Calculated properties

* Mg3NiF8 (space group P2/m), O substituting for F (site 2 of 4), 6.25% O: DFT-PBEsol total spin moment ms of the cell 5 μ_B, maximum spin magnetic moment on a single atom 1.747 μ_B
* scandium indium nitride ScInN2 (space group R-3m), C-for-N substitution, 1 in every 14 substituted: DFT (LDA) (remark: doubtful: the moment doesn't fit the electron count, so bands are partly filled on this k-mesh) total spin moment ms of the cell 0.704 μ_B, maximum spin magnetic moment on a single atom 0.161 μ_B
* TiSiO4 (space group P321), N substituting for O (next to 1 Si and 1 Ti), 4.17% N: PBEsol+U total spin moment ms of the cell 1 μ_B, maximum spin magnetic moment on a single atom 0.810 μ_B
* indium antimonide InSb (space group P3m1), neutral missing Sb atom, supercell of 36 atoms: DFT (LDA) (remark: doubtful) total spin moment ms of the cell 0.002 μ_B, maximum spin magnetic moment on a single atom 0.000 μ_B
* Li2Si2O5 (space group Ccc2), N-for-O substitution (2-fold site), 1 in every 20 substituted: DFT (LDA) total spin moment ms of the cell 1 μ_B, maximum spin magnetic moment on a single atom 0.468 μ_B
* magnesium zinc fluoride MgZnF4 (space group P-421m), Li-for-Zn substitution, 1 in every 4 substituted: DFT-PBE (remark: doubtful) total spin moment ms of the cell 0.999 μ_B
* tetragonal BaO2 (space group I4/mmm), Cl-for-O substitution, doped with 25% chlorine: DFT-PBE total spin moment ms of the cell 1 μ_B, maximum spin magnetic moment on a single atom 0.521 μ_B
* Na6AuCuO4 (space group Cmmm), neutral Na vacancy (site 3 of 4), 48-atom cell: DFT-r2SCAN total spin moment ms of the cell 1 μ_B, maximum spin magnetic moment on a single atom 0.146 μ_B